Computed values

| formula | space group | system | method | remark | result |
|---|---|---|---|---|---|
| alpha-Cu3V2O8 | - | silver on the copper site (5-fold site), 1 in 6 | PBEsol+U | - | net spin moment of the cell 4 μB; largest spin moment on one atom 0.681 μB |
| Mg4Au3Cu | R-3m, rhombohedral | neutral copper vacancy, 32-atom cell, from the pure elements | DFT-PBEsol | - | formation energy 0.00 eV |
| Hg2Mo2O7 | P2/c | Cd substituting for Hg, 1 in 8 | DFT-HSE06 | - | lattice constant a 5.999 Å; lattice constant b 4.023 Å; lattice constant c 14.70 Å; mean distance from the doped site to its nearest neighbour 2.115 Å; change in volume per atom -0.908 % |
| Nb3AlC2N2 | P3m1 | neutral Nb vacancy (next to 4 C), 32-atom cell, from the pure elements | rev-vdW-DF2 | doubtful: it includes the strain energy of another functional's geometry | formation energy 3.62 eV |